Task: estimate the DFT (r2SCAN) result for bcc Fe (Im-3m).
Answer: average DOS within approximately ±0.2 eV of the Fermi level 0.750 states/eV per atom, avg. Fermi velocity v_F 4.432 10⁵ m/s, spin polarization near E_F -67.47 %, Voigt–Reuss–Hill shear modulus 64.83 GPa, Hill Young's modulus E_H 173.9 GPa and C11 229.0 GPa
Measurements on it find a shear modulus of 81.6 GPa (bcc), a Young's modulus of 211 GPa (ferrite (bcc), 293 K, dynamic technique) and a C11 of 242 GPa (α, single crystal, 293 K, ultrasonic).

Task: estimate the DFT-PBE result for NaW7 (P-4m2) (under biaxial strain of +3% in the (110) plane).
Answer: a 5.073 angstrom, lattice parameter c 5.295 angstrom, volumetric mass density 15.99 g cm⁻³, mean nearest-neighbour (NN) spacing 2.613 angstrom, shortest Na nearest-neighbour distance 2.648 angstrom and maximum distance from Na to its first-shell neighbors 3.190 angstrom